crystal	case	method	remark	result
Ga-Zn-O in the amorphous phase (Ga:Zn at. ratio 1:5)	O atom (bonded to 3 Zn at 1.88 to 1.90 Å), pristine structure from quench run 5	r²SCAN	such values missed their lab check; a learned potential made the glass	¹⁷O NMR quadrupolar coupling parameter C_Q 3.80 MHz; quadrupolar asymmetry parameter η$_{Q}$ 0.57
In-Zn-O in the amorphous phase (In:Zn at. ratio 2:1)	O atom (neighbours Zn at 1.90 Å (which has 4 O), Zn at 2.08 Å (4 O), In at 2.17 Å (5 O), In at 2.47 Å (5 O); 2.8 Å from the defect) at interstitial H (charge -1; as H on metal; nearest metals In at 1.9 Å, In at 2.0 Å, Zn at 2.9 Å, In at 3.1 Å and In at 3.1 Å)	HSE06 on r²SCAN geometries	such values missed their lab check; a learned potential made the glass; usually not the lowest form at this charge	¹⁷O NMR quadrupolar coupling parameter C_Q 2.75 MHz; quadrupolar asymmetry parameter η$_{Q}$ 0.53
non-crystalline InGaZnO$_{4}$	O atom (bonded to 2 In and 2 Zn; 2.69 Å from the defect) at an O vacancy with one H 2.3 Å away (charge -1; as H on metal; the missing O was bonded to 1 In and 2 Ga; the metals nearest to the vacant site are Ga at 1.5 Å, Zn at 1.6 Å, Zn at 2.3 Å, Ga at 2.5 Å and Ga at 3.0 Å)	r²SCAN	such values missed their lab check; a learned potential made the glass; metals trap two of the electrons, and in HSE06 such forms are almost never as stable as charge +1	¹⁷O NMR quadrupolar coupling parameter C_Q 2.49 MHz; quadrupolar asymmetry parameter η$_{Q}$ 0.76
a-InGaZnO (In:Ga:Zn = 3:2:1)	O atom (bonded to 1 In, 2 Ga and 1 Zn; 3.16 Å from the defect) at interstitial H (charge -1; as H on metal; nearest metals In at 1.8 Å, In at 2.2 Å, Zn at 2.8 Å, In at 3.2 Å and Ga at 3.4 Å)	LAK on r²SCAN geometries	such values missed their lab check; a learned potential made the glass; usually not the lowest form at this charge	¹⁷O NMR quadrupolar coupling parameter C_Q -3.46 MHz
In-Zn-O in the amorphous phase (In:Zn at. ratio 5:1)	O atom (bonded to 3 In and 1 Zn; 2.99 Å from the defect) at interstitial H (charge -1; as H on metal; nearest metals In at 1.9 Å, In at 1.9 Å, In at 3.2 Å, In at 3.2 Å and In at 3.5 Å)	HSE06 on r²SCAN geometries	such values missed their lab check; a learned potential made the glass; usually not the lowest form at this charge; includes a lasting rearrangement of the glass	¹⁷O NMR quadrupolar coupling parameter C_Q 3.26 MHz
In-Ga-O in the amorphous phase (In:Ga at. ratio 1:5)	O atom (bonded to 1 In and 2 Ga; 3.91 Å from the defect) at interstitial H (charge +1; as a hydroxyl; nearest metals Ga at 2.5 Å, Ga at 2.6 Å, In at 2.7 Å, Ga at 3.2 Å and Ga at 3.4 Å)	r²SCAN	such values missed their lab check; a learned potential made the glass; includes a lasting rearrangement of the glass	¹⁷O NMR quadrupolar coupling parameter C_Q 4.58 MHz; quadrupolar asymmetry parameter η$_{Q}$ 0.37
a-InGaZnO (In:Ga:Zn = 2:3:1)	O atom (bonded to 3 Ga at 1.85 to 1.94 Å), pristine structure from quench run 5	HSE06 on r²SCAN geometries	such values missed their lab check; a learned potential made the glass	¹⁷O NMR quadrupolar coupling parameter C_Q 6.72 MHz
Ga-Zn-O in the amorphous phase (Ga:Zn at. ratio 1:2)	O atom (bonded to 2 Ga and 1 Zn at 1.85 to 1.97 Å), pristine structure from quench run 6	HSE06 on r²SCAN geometries	such values missed their lab check; a learned potential made the glass	¹⁷O NMR quadrupolar coupling parameter C_Q 4.96 MHz
Ga-Zn-O in the amorphous phase (Ga:Zn at. ratio 2:1)	O atom (of a hydroxyl; neighbours Ga at 1.84 Å (which has 4 O), Ga at 1.93 Å (5 O); H at 1.008 Å; 1.01 Å from the defect) at interstitial H (charge +1; as a hydroxyl; nearest metals Ga at 2.3 Å, Ga at 2.5 Å, Ga at 2.5 Å, Ga at 2.7 Å and Zn at 2.8 Å)	HSE06 on r²SCAN geometries	such values missed their lab check; a learned potential made the glass; includes a lasting rearrangement of the glass	¹⁷O NMR quadrupolar coupling parameter C_Q 6.57 MHz; quadrupolar asymmetry parameter η$_{Q}$ 0.36
non-crystalline In$_{2}$O$_{3}$	O atom (bonded to 4 In at 2.10 to 2.22 Å), pristine structure from quench run 5	r²SCAN	such values missed their lab check; a learned potential made the glass	¹⁷O NMR quadrupolar coupling parameter C_Q -1.23 MHz; quadrupolar asymmetry parameter η$_{Q}$ 0.41
In-Ga-O in the amorphous phase (In:Ga at. ratio 2:1)	O atom (bonded to 3 In at 2.07 to 2.24 Å), pristine structure from quench run 8	HSE06 on r²SCAN geometries	such values missed their lab check; a learned potential made the glass	¹⁷O NMR quadrupolar coupling parameter C_Q -4.18 MHz
In-Ga-O in the amorphous phase (In:Ga at. ratio 1:2)	O atom (bonded to 2 In and 1 Ga; 3.00 Å from the defect) at an O vacancy (charge 0; the missing O was bonded to 1 In and 2 Ga; nearest metals Ga at 1.2 Å, In at 2.2 Å, Ga at 2.6 Å, Ga at 2.8 Å and Ga at 3.5 Å)	r²SCAN	such values missed their lab check; a learned potential made the glass	¹⁷O NMR quadrupolar coupling parameter C_Q 4.40 MHz; quadrupolar asymmetry parameter η$_{Q}$ 0.44
Ga-Zn-O in the amorphous phase (Ga:Zn at. ratio 5:1)	O atom (bonded to 2 Ga and 1 Zn; 3.14 Å from the defect) at interstitial H (charge -1; as a hydroxyl; nearest metals Ga at 2.4 Å, Ga at 2.5 Å, Ga at 2.5 Å, Ga at 2.6 Å and Zn at 2.6 Å)	r²SCAN	such values missed their lab check; a learned potential made the glass; metals trap two of the electrons; includes a lasting rearrangement of the glass	¹⁷O NMR quadrupolar coupling parameter C_Q 6.02 MHz; quadrupolar asymmetry parameter η$_{Q}$ 0.40
a-InGaZnO (In:Ga:Zn = 2:1:3)	O atom (bonded to 2 In, 1 Ga and 1 Zn; 2.78 Å from the defect) at an O vacancy (charge +2; the missing O was bonded to 2 In and 1 Zn; nearest metals In at 2.3 Å, In at 2.5 Å, Zn at 2.8 Å, Ga at 2.9 Å and Ga at 3.0 Å)	HSE06 on r²SCAN geometries	such values missed their lab check; a learned potential made the glass	¹⁷O NMR quadrupolar coupling parameter C_Q 4.64 MHz
amorphous In-Ga-Zn oxide (In:Ga:Zn = 1:3:2)	O atom (bonded to 1 Ga and 2 Zn; 3.31 Å from the defect) at interstitial H (charge +1; as a hydroxyl; nearest metals Ga at 2.3 Å, Zn at 2.4 Å, Zn at 2.4 Å, Ga at 2.7 Å and Zn at 2.7 Å)	HSE06 on r²SCAN geometries	such values missed their lab check; a learned potential made the glass	¹⁷O NMR quadrupolar coupling parameter C_Q 4.20 MHz
Ga-Zn-O in the amorphous phase (Ga:Zn at. ratio 1:1)	O atom (bonded to 2 Ga and 2 Zn; 2.79 Å from the defect) at interstitial H (charge -1; as H on metal; nearest metals Ga at 1.6 Å, Ga at 2.5 Å, Zn at 2.7 Å, Ga at 2.8 Å and Zn at 3.0 Å)	r²SCAN	such values missed their lab check; a learned potential made the glass; usually not the lowest form at this charge; includes a lasting rearrangement of the glass; the sign means little, as η is near 1	¹⁷O NMR quadrupolar coupling parameter C_Q -3.16 MHz; quadrupolar asymmetry parameter η$_{Q}$ 0.92
a-InGaZnO (In:Ga:Zn = 1:4:1)	O atom (bonded to 2 Ga and 1 Zn at 1.85 to 1.99 Å), pristine structure from quench run 3	r²SCAN	such values missed their lab check; a learned potential made the glass	¹⁷O NMR quadrupolar coupling parameter C_Q 5.65 MHz; quadrupolar asymmetry parameter η$_{Q}$ 0.45
a-InGaZnO (In:Ga:Zn = 1:2:1)	O atom (bonded to 1 In and 2 Ga; 3.01 Å from the defect) at an O vacancy holding one H (charge +1; as H on metal; the missing O was bonded to 1 In, 1 Ga and 1 Zn; nearest metals Zn at 2.0 Å, Ga at 2.0 Å, In at 2.9 Å, Ga at 3.1 Å and Ga at 3.2 Å)	HSE06 on r²SCAN geometries	such values missed their lab check; a learned potential made the glass	¹⁷O NMR quadrupolar coupling parameter C_Q 6.27 MHz
a-InGaZnO (In:Ga:Zn = 1:3:6)	O atom (bonded to 2 Ga and 1 Zn; 3.55 Å from the defect) at an O vacancy holding one H (charge -1; as H on metal; the missing O was bonded to 1 In, 1 Ga and 2 Zn; nearest metals Zn at 1.5 Å, Ga at 1.7 Å, Zn at 2.0 Å, In at 2.6 Å and Ga at 3.5 Å)	HSE06 on r²SCAN geometries	such values missed their lab check; a learned potential made the glass; metals trap two of the electrons, and in HSE06 such forms are almost never as stable as charge +1	¹⁷O NMR quadrupolar coupling parameter C_Q 5.13 MHz
In-Zn-O in the amorphous phase (In:Zn at. ratio 1:1)	O atom (bonded to 1 In and 3 Zn; 2.84 Å from the defect) at interstitial H (charge -1; as a hydroxyl; nearest metals Zn at 2.5 Å, Zn at 2.6 Å, Zn at 2.7 Å, In at 2.9 Å and Zn at 3.2 Å)	HSE06 on r²SCAN geometries	such values missed their lab check; a learned potential made the glass; it may ionize in a larger cell; metals trap two of the electrons, and in HSE06 such forms are almost never as stable as charge +1; the sign means little, as η is near 1	¹⁷O NMR quadrupolar coupling parameter C_Q 2.99 MHz
In-Zn-O in the amorphous phase (In:Zn at. ratio 1:2)	O atom (bonded to 2 In and 2 Zn at 1.99 to 2.11 Å), pristine structure from quench run 6	r²SCAN	such values missed their lab check; a learned potential made the glass; the sign means little, as η is near 1	¹⁷O NMR quadrupolar coupling parameter C_Q 2.61 MHz; quadrupolar asymmetry parameter η$_{Q}$ 0.90
amorphous In-Ga-Zn oxide (In:Ga:Zn = 3:1:1)	O atom (bonded to 2 In, 1 Ga and 1 Zn; to 1 In, 1 Ga and 1 Zn without the defect; 2.50 Å from the defect) at interstitial H (charge -1; as H on metal; nearest metals Ga at 1.8 Å, In at 1.9 Å, Zn at 3.0 Å, In at 3.4 Å and In at 3.4 Å)	LAK on r²SCAN geometries	such values missed their lab check; a learned potential made the glass; usually not the lowest form at this charge; the sign means little, as η is near 1	¹⁷O NMR quadrupolar coupling parameter C_Q 2.52 MHz
amorphous In-Ga oxide (In:Ga = 3:1)	O atom (bonded to 3 In and 1 Ga; 3.54 Å from the defect) at interstitial H (charge -1; as a hydroxyl; nearest metals In at 2.5 Å, In at 2.5 Å, In at 2.8 Å, In at 3.0 Å and In at 3.3 Å)	HSE06 on r²SCAN geometries	such values missed their lab check; a learned potential made the glass; it may ionize in a larger cell; metals trap two of the electrons, and in HSE06 such forms are almost never as stable as charge +1; includes a lasting rearrangement of the glass	¹⁷O NMR quadrupolar coupling parameter C_Q 2.28 MHz
amorphous In-Ga-Zn oxide (In:Ga:Zn = 2:1:2)	O atom (bonded to 1 In, 1 Ga and 2 Zn at 1.91 to 2.24 Å), defect-free, quenched sample 7	r²SCAN	such values missed their lab check; a learned potential made the glass	¹⁷O NMR quadrupolar coupling parameter C_Q 2.22 MHz; quadrupolar asymmetry parameter η$_{Q}$ 0.82